Q: What does r2SCAN+rVV10 give for MgGa2I8 [C2/m]?
A: The vibrational free energy (50 K) is 17 meV/atom, the vibrational free energy (100 K) is 7 meV/atom, the vibrational free energy (200 K) is -27 meV/atom, the vibrational free energy (298 K) is -72 meV/atom, the vibrational free energy (600 K) is -256 meV/atom and the vibrational free energy (1000 K) is -559 meV/atom.

Task: estimate the DFT (r2SCAN) result for ordered Ga0.125Al0.875N [Cm].
Answer: mean longitudinal polar phonon 110 meV

Task: estimate the HSE06 + SOC result for free holes in Hf2N2S [P-3m1].
Answer: Seebeck coefficient at 900 K (doping 1e+18 per cm³) 550 μV/K, Seebeck coefficient at 900 K (doping 1e+19 per cm³) 354 μV/K, Seebeck coefficient at 900 K (doping 1e+20 per cm³) 176 μV/K and Seebeck coefficient at 900 K (doping 1e+21 per cm³) 72 μV/K

Task: estimate the r2SCAN+U result for Mg3Ni3MnO8 [R-3m].
Answer: mean phonon frequency (Mg) 337 cm-1, mean phonon frequency (Ni) 227 cm-1, mean phonon frequency (Mn) 361 cm-1 and mean phonon frequency (O) 458 cm-1

Task: estimate the DFT (r2SCAN) result for Sr2LaSbO6 [R-3] (at T = 300 K).
Answer: frequency below which heat is carried in 100 nm grains (50%) 96 cm-1 and frequency below which heat is carried in 100 nm grains (90%) 369 cm-1

Task: estimate the HSE06 + SOC result for electrons in AgReO4 [I41/a].
Answer: Seebeck coefficient at 300 K (doping 1e+18 per cm³) -580 μV/K, Seebeck coefficient at 300 K (doping 1e+19 per cm³) -383 μV/K, Seebeck coefficient at 300 K (doping 1e+20 per cm³) -195 μV/K and Seebeck coefficient at 300 K (doping 1e+21 per cm³) -52 μV/K

Task: estimate the r2SCAN+U result for MgNiO3 [R-3] (at 300 K).
Answer: median free path (heat carriers) 67 nm, median speed (heat carriers) 4.4 km/s and median lifetime (heat carriers) 12 ps

Task: estimate the DFT (r2SCAN) result for LiZrNiGa [F-43m] (at 600 K).
Answer: frequency below which heat is carried in 100 nm grains (50%) 119 cm-1 and frequency below which heat is carried in 100 nm grains (90%) 175 cm-1

Task: estimate the r2SCAN+rVV10 result for antifluorite sodium telluride.
Answer: isochoric specific heat at 298 K 0.417 J/(g K)

Q: What does r2SCAN+rVV10 give for K3SbSeS3 [R3c] (at T = 300 K)?
A: The cubic forces at classical thermal displacements percent of harmonic is 23, the four phonon percent of heat carrying phonons scattering is 27 and the tunnelling percent of conductivity is 40.

Q: What does DFT (r2SCAN) give for chalcopyrite MgSiAs2 [I-42d] (remark: signs depend on the cell's orientation)?
A: The piezoelectric stress coefficient (e14) is 0.10 C/m² and the piezoelectric stress coefficient (e36) is 0.18 C/m².

Q: What does r2SCAN+U give for bismuth nickelate [R3]?
A: The energy above hull is 37 meV/atom, the density is 8.52 g/cm³ and the formation energy with spin-orbit coupling is -1.080 eV/atom.

Task: estimate the HSE06 + SOC result for free holes in ordered Mg0.5Hg0.5S [Cm].
Answer: Seebeck coefficient at 300 K (doping 1e+18 per cm³) 536 μV/K, Seebeck coefficient at 300 K (doping 1e+19 per cm³) 340 μV/K, Seebeck coefficient at 300 K (doping 1e+20 per cm³) 160 μV/K and Seebeck coefficient at 300 K (doping 1e+21 per cm³) 66 μV/K

Task: estimate the DFT (r2SCAN) result for CaAg [Cmcm].
Answer: electron phonon coupling lambda 0.27, three lowest branches share of lambda 45 %, superconducting temperature 0.00 K, superconducting temperature anisotropic 0.00 K, Sommerfeld coefficient with phonon enhancement 4.1 mJ/(K² mol of formula units) and states of both spins at Fermi level 0.68 per eV per atom

Task: estimate the DFT (r2SCAN) result for BaP8 [P-1].
Answer: static permittivity 12.4

Task: estimate the r2SCAN+rVV10 result for ordered GeSe0.75S0.25 [P-1] (at T = 300 K).
Answer: frequency below which heat is carried (50%) 44 cm-1 and frequency below which heat is carried (90%) 92 cm-1